First-principles data

r2SCAN meta-GGA gives Sr₂Rh₂Zn₃ (space group C2/m) a superconducting temperature at other mu star (0.10) of 0.13 K and a superconducting temperature at other mu star (0.16) of 0.00 K.
r2SCAN meta-GGA gives La₅Ru₃Ga₂ (space group I2₁3) a superconducting temperature at other mu star (0.10) of 4.6 K and a superconducting temperature at other mu star (0.16) of 2.6 K.
r2SCAN meta-GGA predicts that C15 ZrMo₂ (space group Fd3̄m) has a superconducting temperature at other mu star (0.10) of 0.00 K and a superconducting temperature at other mu star (0.16) of 0.00 K.
r2SCAN meta-GGA predicts that Ag₉ZnIn₂ (space group P4/mmm) has a superconducting temperature at other mu star (0.10) of 0.13 K and a superconducting temperature at other mu star (0.16) of 0.00 K.
PBEsol with spin–orbit coupling predicts that BaPdSn₃ (space group I4mm) has a superconducting temperature at other mu star (0.10) of 0.13 K and a superconducting temperature at other mu star (0.16) of 0.00 K.
r2SCAN meta-GGA gives La₂Y₂Rh₃ (space group I2₁3) a superconducting temperature at other mu star (0.10) of 1.8 K and a superconducting temperature at other mu star (0.16) of 0.83 K.
r2SCAN meta-GGA predicts that MgNi₃B₂ (space group P6₄22) has a superconducting temperature at other mu star (0.10) of 0.00 K and a superconducting temperature at other mu star (0.16) of 0.00 K.
PBEsol with spin–orbit coupling predicts that kotulskite (PdTe) (space group P63/mmc) has a superconducting temperature at other mu star (0.10) of 3.9 K and a superconducting temperature at other mu star (0.16) of 2.0 K.
r2SCAN meta-GGA gives B20 NiSi (space group P2₁3) a superconducting temperature at other mu star (0.10) of 0.00 K and a superconducting temperature at other mu star (0.16) of 0.00 K.
r2SCAN meta-GGA gives Y₂Au₂In (space group P4/mbm) a superconducting temperature at other mu star (0.10) of 1.8 K and a superconducting temperature at other mu star (0.16) of 0.74 K.
r2SCAN meta-GGA gives YNiIn (space group P6̄2m) a superconducting temperature at other mu star (0.10) of 3.1 K and a superconducting temperature at other mu star (0.16) of 1.3 K.
r2SCAN meta-GGA gives L21 Cu₂TiAl a superconducting temperature at other mu star (0.10) of 0.00 K and a superconducting temperature at other mu star (0.16) of 0.00 K.